Computed values

According to PBEsol+DMFT, Mo₂RhAl (space group Pmmm, No. 47) has a max. long-lived d moment (PM state) of 0.087 Bohr magnetons, a maximum instantaneous local moment of a d shell of 1.756 Bohr magnetons and a quasiparticle mass enhancement of 1.134.
According to PBEsol+DMFT, δ′-niobium nitride (-1.6% uniaxial strain along [0001]) has a max. long-lived d moment (PM state) of 0.058 Bohr magnetons, a maximum instantaneous local moment of a d shell of 1.566 Bohr magnetons and a quasiparticle mass enhancement of 1.074.
According to PBEsol+DMFT, BaNiSnSb (space group Cmcm, No. 63) has a max. long-lived d moment (PM state) of 0.063 Bohr magnetons, a maximum instantaneous local moment of a d shell of 0.955 Bohr magnetons and a quasiparticle mass enhancement of 1.154.
According to PBEsol+DMFT, NbWCN (space group Pm, No. 6) has a max. long-lived d moment (PM state) of 0.027 Bohr magnetons, a maximum instantaneous local moment of a d shell of 1.631 Bohr magnetons and a quasiparticle mass enhancement of 1.036.
According to PBEsol+DMFT, RbRhSe₂ (space group R3m, No. 160) has a max. long-lived d moment (PM state) of 0.000 Bohr magnetons and a maximum instantaneous local moment of a d shell of 1.166 Bohr magnetons.
According to PBEsol+DMFT, NbNiSi (space group P4/nmm, No. 129) has a max. long-lived d moment (PM state) of 0.105 Bohr magnetons, a maximum instantaneous local moment of a d shell of 1.721 Bohr magnetons and a quasiparticle mass enhancement of 1.235.
At the PBEsol+DMFT level, Ti₃Fe₆In₂Ga (space group Immm, No. 71) shows a max. long-lived d moment (PM state) of 0.535 Bohr magnetons, a maximum instantaneous local moment of a d shell of 1.804 Bohr magnetons and a quasiparticle mass enhancement of 1.663.
At the PBEsol+DMFT level, MnFe₂Hf₃Sb₆ (space group P-31m, No. 162) shows a max. long-lived d moment (PM state) of 1.256 Bohr magnetons, a maximum instantaneous local moment of a d shell of 2.214 Bohr magnetons and a quasiparticle mass enhancement of 1.763.
According to PBEsol+DMFT, TaPd₂ (space group Cmcm, No. 63) (+0.8% biaxial strain in the (001) plane) has a max. long-lived d moment (PM state) of 0.021 Bohr magnetons, a maximum instantaneous local moment of a d shell of 0.814 Bohr magnetons and a quasiparticle mass enhancement of 1.016.
According to PBEsol+DMFT, dititanium nitride (space group Pnnm, No. 58) (on the lattice of Zr2N) has a max. long-lived d moment (PM state) of 0.140 Bohr magnetons, a maximum instantaneous local moment of a d shell of 1.582 Bohr magnetons and a quasiparticle mass enhancement of 1.263.
According to PBEsol+DMFT, ilmenite-type nickel titanate (-1.5% uniaxial strain along [0001]) (remark: not the ground state) has a max. long-lived d moment (PM state) of 1.852 Bohr magnetons and a maximum instantaneous local moment of a d shell of 1.896 Bohr magnetons.
According to PBEsol+DMFT, iron monosilicide (space group R-3m, No. 166) has a max. long-lived d moment (PM state) of 0.114 Bohr magnetons, a maximum instantaneous local moment of a d shell of 1.552 Bohr magnetons and a quasiparticle mass enhancement of 1.291.
According to PBEsol+DMFT, Sr₂Ru₄Ge₂AsP (space group Amm2, No. 38) (-1% biaxial strain in the (100) plane) has a max. long-lived d moment (PM state) of 0.095 Bohr magnetons, a maximum instantaneous local moment of a d shell of 1.429 Bohr magnetons and a quasiparticle mass enhancement of 1.115.
According to PBEsol+DMFT, Cr3WSb8 (space group P422) (-3.6% biaxial strain in the (110) plane) has a max. long-lived d moment (PM state) of 3.553 Bohr magnetons and a maximum instantaneous local moment of a d shell of 3.792 Bohr magnetons.
According to PBEsol+DMFT, CaAlNbIr₂ (space group I-4m2, No. 119) has a max. long-lived d moment (PM state) of 0.121 Bohr magnetons, a maximum instantaneous local moment of a d shell of 1.722 Bohr magnetons and a quasiparticle mass enhancement of 1.044.
At the PBEsol+DMFT level, ThCr2Si2-type SrCo₂Si₂ shows a max. long-lived d moment (PM state) of 0.107 Bohr magnetons, a maximum instantaneous local moment of a d shell of 1.353 Bohr magnetons and a quasiparticle mass enhancement of 1.211.
According to PBEsol+DMFT, HfRuAl₂ (space group F-43m, No. 216) has a max. long-lived d moment (PM state) of 0.000 Bohr magnetons and a maximum instantaneous local moment of a d shell of 1.468 Bohr magnetons.
At the PBEsol+DMFT level, Ru₄GeSi (space group P4/mmm, No. 123) shows a max. long-lived d moment (PM state) of 0.223 Bohr magnetons, a maximum instantaneous local moment of a d shell of 1.534 Bohr magnetons and a quasiparticle mass enhancement of 1.305.
According to PBEsol+DMFT, trichromium silicide (space group Fm-3m, No. 225) (+1.6% uniaxial strain along [001]) has a max. long-lived d moment (PM state) of 0.652 Bohr magnetons, a maximum instantaneous local moment of a d shell of 2.118 Bohr magnetons and a quasiparticle mass enhancement of 1.648.
At the PBEsol+DMFT level, MnTe (space group Cmc21) (-2.4% biaxial strain in the (100) plane) shows a max. long-lived d moment (PM state) of 4.742 Bohr magnetons and a maximum instantaneous local moment of a d shell of 4.769 Bohr magnetons.
According to PBEsol+DMFT, KCoO₂ (space group P4/nmm, No. 129) (remark: not the ground state) has a max. long-lived d moment (PM state) of 3.651 Bohr magnetons and a maximum instantaneous local moment of a d shell of 3.690 Bohr magnetons.
At the PBEsol+DMFT level, CaF2-type cobalt disilicide (-1% biaxial strain in the (111) plane) shows a max. long-lived d moment (PM state) of 0.000 Bohr magnetons, a maximum instantaneous local moment of a d shell of 1.268 Bohr magnetons and a quasiparticle mass enhancement of 1.103.
At the PBEsol+DMFT level, LiVSe₃ (space group Cm, No. 8) shows a max. long-lived d moment (PM state) of 0.048 Bohr magnetons and a maximum instantaneous local moment of a d shell of 1.748 Bohr magnetons.
At the PBEsol+DMFT level, WMo₃Se₈ (space group P-6m2, No. 187) shows a max. long-lived d moment (PM state) of 0.066 Bohr magnetons and a maximum instantaneous local moment of a d shell of 1.755 Bohr magnetons.